Simulation summary

Within dielectric-dependent PBE0, La₀.₅Ti₀.₅O₁.₀₇N₀.₄₆ in contact with 4H-SiC (remark: a learned potential made the glass) is found to have a theoretical insulator gap of 3.82 eV.
Within dielectric-dependent PBE0, BaZrO₃ in contact with 4H-SiC (remark: a learned potential made the glass) is found to have a theoretical insulator gap of 5.39 eV.
AlO₁.₀₉N₀.₂₇ in contact with 4H-SiC was studied in dielectric-dependent PBE0 (remark: a learned potential made the glass), where its theoretical insulator gap equals 5.93 eV.
amorphous Al0.6Zn0.4O1.3 on GaN was studied in dielectric-dependent PBE0 (remark: a learned potential made the glass), where its theoretical insulator gap equals 5.66 eV.
Si₀.₈P₀.₂O₂.₁ in contact with 4H-SiC was studied in dielectric-dependent PBE0 (remark: a learned potential made the glass), where its theoretical insulator gap equals 9.23 eV.